First-principles data

DFT-r2SCAN gives Cl2 F12 K1 Rb1 [R-3, rhombohedral] ((11-20) biaxial strain, ε = +2%) an energy relative to the unstrained cell of 0.415 meV/atom and a mean in-plane stress, positive in tension of 0.768 GPa.
TASK gives PbHgSeTe [P4mm] (on the lattice of PbSnSeTe) a density of states within about 0.2 eV of the Fermi level of 0.552 states/eV per atom.
MS-PBEl predicts that CoPd3Ni4 [P4/mmm] has a density of states within about 0.2 eV of the Fermi level of 1.039 states/eV per atom, a spin polarisation near the Fermi level of -66.73 % and a largest spin moment on one atom of 1.990 μB.
DFT-r2SCAN gives Mg2 Pb3 Se5 [R-3m, rhombohedral] (keeping the Pb$_{3}$Cd$_{2}$Se$_{5}$ lattice) a calculated band gap of 0.81 eV.
optB86b-vdW gives Cr1 Hf5 N6 [C2/m, monoclinic] (remark: not the ground state) a density of states within about 0.4 eV of the Fermi level of 0.516 states/eV per atom and a largest spin moment on one atom of 0.000 μB.
DFT (LDA) gives Ba1 Cr1 S2 [P4/nmm, tetragonal] (magnetic ordering: 90° spiral) a magnetic moment of 0.00 μB per atom.
DFT-PBEsol predicts that As1 Fe1 Mn2 [F-43m, cubic] ((110) plane strained biaxially by +3%, remaining dimensions unchanged) (remark: doubtful) has a mean distance to the nearest neighbour of 2.460 Å, a shortest distance from Fe to its first shell of neighbours of 2.454 Å and a longest distance from Fe to its first shell of neighbours of 2.525 Å.
DFT-PBEsol gives tungsten(IV) oxide [I4$_{1}$/amd, tetragonal] a density of 11.16 g/cm³, a mean distance to the nearest neighbour of 1.983 Å, a lattice constant a of 3.964 Å, a lattice constant c of 8.173 Å and a shortest distance from W to another atom of 1.983 Å. Experiment gives WO2 (monoclinic, P21/c) a density of 10.8 g/cm³ (298 K).